First-principles data

[r²SCAN+D4] LaGa3 intermetallic [C2/m], (001) face, 13.9 Å slab: surface energy γ = 1.16 J m-2
[DFT (r2SCAN)] Mg2AgGaS4 (magnesium silver gallium sulfide) [I-42m], (100) face, 8.5 Å slab: computed direct band gap = 2.077 eV
[r²SCAN+SOC] Ca2Pd3 intermetallic [P4/mbm], (100) face, 10.5 Å slab (remark: doubtful: it includes the strain energy of another functional's geometry): surface energy γ = 1.03 J m-2
[DFT (PBEsol)] La2O7Sn2 pyrochlore, substitutional As impurity at the O site (As_{O}) (next to 4 La), 1 of 28 replaced: ΔE_sub = 11.04 eV
[hybrid DFT (HSE06)] Cl2INa [P63/mmc], (10-10) face, 11.4 Å slab: computed band gap E_g = 2.59 eV
[PET-OMAD-S+D3(BJ) (machine-learned potential)] ordered Cs0.75K0.25Au [Im-3m]: ΔE_f = -0.10 eV/atom
[DFT (PBEsol)] Zr6Ti3VAg2 intermetallic [I4mm]: computed band gap E_g = 0.00 eV
[DFT (PBEsol)] ordered AlP0.4As0.4Sb0.2 [Cm]: average volume per atom = 22.9 Å3/atom
[DFT (PBEsol)] Zr4RuAlC2 (zirconium ruthenium aluminum carbide) [P-6m2], substitutional Ge impurity at the C site (Ge_{C}), 1 of 8 replaced: ΔE_sub = 2.87 eV
[DFT (PBEsol)] TiVGe [Pnma], (001) surface, 4.0 Å film: electronic density of states near the Fermi level (within about 0.2 eV) = 1.258 states/eV per atom
[DFT (r2SCAN)] BaAu5 intermetallic [P6/mmm], (10-10) face, 4.0 Å slab: E_vac − E_F = 4.70 eV
[HISS] K2CdCl4 (potassium cadmium chloride) [C2/m], (100) face, 22.9 Å slab: computed band gap E_g = 5.67 eV
[rev-vdW-DF2] Pt5Se8Te2 [P3m1], neutral Pt vacancy (site 1 of 5), 45-atom cell, from the pure elements (remark: doubtful: it includes the strain energy of another functional's geometry): ΔE_f = 2.36 eV
[DFT (r2SCAN)] ordered Cs0.5Li0.5CuBr2 [I222], (010) face, 12.5 Å slab: ionization energy = 5.42 eV
[DFT (PBEsol)] Pb4SeSnTe4 [R-3m], (11-20) face, 4.5 Å slab: ionization energy = 4.64 eV
[hybrid DFT (HSE06)] ScGe2 (scandium germanide) [Cmcm], substitutional Ga impurity at the Ge site (Ga_{Ge}) (next to 2 Ge and 6 Sc), 1 of 36 replaced: electronic density of states near the Fermi level (within about 0.4 eV) = 0.332 states/eV per atom
[DFT (LDA)] ordered GaP0.25As0.75 [Cm], neutral As on the P site (As_{P}) (site 1 of 2), 32-atom simulation cell, with respect to the elemental phases (remark: doubtful: it includes the strain energy of another functional's geometry): ΔE_f = 0.09 eV
[DFT (PBEsol)] SrSnS2 (strontium tin sulfide) [Pmn21], (100) face, 4.1 Å slab: average nearest-neighbor distance ⟨d_NN⟩ = 2.697 Å, z_max − z_min of the slab's atomic positions = 2.029 Å, minimum interatomic distance = 2.657 Å
[hybrid DFT (HSE06)] TiV2Mo intermetallic [Fm-3m], (110) face, 4.3 Å slab: electronic density of states near the Fermi level (within about 0.2 eV) = 1.006 states/eV per atom
[DFT (LDA)] TiCoSn intermetallic [P63/mmc], (11-20) face, 8.8 Å slab (remark: doubtful: it includes the strain energy of another functional's geometry): surface energy γ = 1.79 J m-2
[SCAN] Ge5Si [P21/m], (010) face, hydrogen-terminated film, 4.0 Å thick: electron affinity (EA) = 2.86 eV
[r²SCAN+D3(BJ)] orthorhombic CuGeO3 [Pmma], substitutional Sb impurity at the Cu site (Sb_{Cu}), 1 of 8 replaced (remark: not the ground state): length of lattice vector a = 9.387 Å, unit-cell edge length b = 2.954 Å, unit cell dimension c = 4.747 Å, mean distance between the dopant and its 4 nearest neighbours = 2.094 Å, relative change in mean atomic volume = 11.14 %
[WC] V [Pm-3n], (001) face, 11.2 Å slab: electronic density of states near the Fermi level (within about 0.2 eV) = 1.507 states/eV per atom
[BEEF-vdW] LuCuIn intermetallic [P-62m], (10-10) face, 18.9 Å slab (remark: doubtful: it includes the strain energy of another functional's geometry): surface energy γ = 1.32 J m-2
[hybrid DFT (HSE06)] Ba3Al2GeSi [Imm2], (100) surface, 10.7 Å film (remark: doubtful: it includes the strain energy of another functional's geometry): surface energy γ = 0.83 J m-2
[r²SCAN+SOC] CGe5Si4 [Imm2], substitutional Al impurity at the Si site (Al_{Si}) (site 1 of 4), 1 of 20 replaced: electronic density of states near the Fermi level (within about 0.4 eV) = 0.091 states/eV per atom
[vdW-DF3-opt2] Hf6Zn7 intermetallic [R-3m], (10-11) face, 4.4 Å slab: electronic density of states near the Fermi level (within about 0.2 eV) = 0.920 states/eV per atom
[DFT (r2SCAN)] Sc6ZrSe8 [I4/mmm], S substituting for Se (6-fold site), 1 in 16: ΔE_sub = -0.74 eV
[DFT (r2SCAN)] Co5CuGa4 intermetallic [P4/mmm], (110) face, 4.0 Å slab: electronic density of states near the Fermi level (within about 0.2 eV) = 0.513 states/eV per atom, spin polarization ratio near the Fermi energy = -33.29 %, highest spin magnetic moment among all atomic sites = 1.776 μB
[HLE17] AsClNbO5Rb [P4/nmm], substitutional Mo impurity at the Nb site (Mo_{Nb}), 1 of 4 replaced: net μ_spin per cell = 1 μB, highest spin magnetic moment among all atomic sites = 0.962 μB
[vdW-DF3-opt2] CsGaSe2 [C2/c] (remark: doubtful: it includes the strain energy of another functional's geometry): ΔE_f = -0.97 eV/atom
[MS0] CsMgInAs2 [C2/m]: hole effective mass m_h* harmonically averaged over directions = 0.820 m_e